Calculated properties

SrSiP2 (I-42d)
functional: DFT (r2SCAN)
optical dielectric constant: 8.50
ionic dielectric constant ε_ion: 6.95
refraction index: 2.92
n_max − n_min: 0.217
electronic zero-frequency reflectivity R(0): 0.239
electronic polarizability volume: 15.7 Å³ per formula unit